First-principles data

The reaction O-[C3H9Si]* + MoCl5 → O-MoCl4* + [C3H9Si]Cl at a full inhibitor layer of (dimethylamino)trimethylsilane (bound by SiMe3(NMe2) + H* → SiC3H9* + C2H7N; 3.4 per nm²) on OH-terminated amorphous TiO2 (4.1 OH nm⁻²) (1.46 nm² cell, gas at 10 Pa) was studied in transition-state theory on HSE06-D3(BJ)//r2SCAN+rVV10 (remark: not checked against measurements; a surface atom is drawn up, over an unknown barrier; an unconfirmed saddle; one patch of a glass that a learned potential made; other bonds change too; with estimated vibrations), where its kB T² d ln k/dT for the reaction from the adsorbed state at 400 °C equals 0.85 eV, its log10 k_fwd (k_fwd in s⁻¹, adsorbed reactant) at 400 °C equals 5.1, its log10 kr (reverse reaction, kr in s⁻¹) at 400 °C equals 7.5 and its log10 of the reactive sticking coefficient at 400 °C equals -7.6.
The reaction C6H13S* + H2O → HexSH + OH* at a full inhibitor layer of hexanethiol (bound by HexSH + OH* → C6H13S* + H2O; 4.2 per nm²) on amorphous HfO2 with 6.7 OH per nm² (1.19 nm² cell, gas at 10 Pa) was studied in transition-state theory on rev-vdW-DF2//r2SCAN+rVV10 (remark: r2SCAN+rVV10 missed its lab check on layers' densities and losses; one patch of a glass that a learned potential made), where its kB T² d ln k/dT for the reaction from the adsorbed state at 250 °C equals 0.84 eV, its log10 k_fwd (k_fwd in s⁻¹, adsorbed reactant) at 250 °C equals 4.9 and its log10 of the reactive sticking coefficient at 250 °C equals -6.7.